Simulation summary

When one impact of a neutral 8 eV He atom on bare W(100) (incident along the normal, on a line that passes 1.21 Å from W at the top and 1.58 Å from W at the top, slab at 0 K, depths below the host's highest atom, negative above it) is calculated with r2SCAN molecular dynamics (remark: one trajectory, not a mean), the kinetic energy of the impinging particle at a simulation time of 0.7 fs is 7.95 eV, the kinetic energy of the impinging particle at a simulation time of 4 fs is 7.81 eV, the kinetic energy of the impinging particle at a simulation time of 7.4 fs is 7.44 eV, the kinetic energy of the impinging particle at a simulation time of 10.9 fs is 6.38 eV, the kinetic energy of the impinging particle at a simulation time of 16.1 fs is 2.10 eV and the kinetic energy of the impinging particle at a simulation time of 20.4 fs is 0.46 eV.